DFT results

| compound | system | method | remark | highest harmonic vibrational wavenumber of the guest in the rigid glass [cm^-1] | 2nd highest guest harmonic frequency in the frozen-host approximation [cm^-1] | 3rd highest harmonic frequency of the guest (host atoms fixed) [cm^-1] | rigid-host harmonic frequency ω of guest mode 4 (in descending order of frequency) [cm^-1] | rigid-host harmonic frequency ω of guest mode 5 (in descending order of frequency) [cm^-1] | rigid-host harmonic frequency ω of guest mode 6 (in descending order of frequency) [cm^-1] |
|---|---|---|---|---|---|---|---|---|---|
| ZrO2 with an amorphous structure | one N2 molecule, at one cell's lowest site, centred 2.01 Å from the nearest atom of the undisturbed glass, closest contact N to Zr 2.41 Å, at rest | r2SCAN+rVV10 | a learned potential made the glass; for the intact gas, which may also react with the glass | 2440 | 370 | 340 | 300 | 220 | 210 |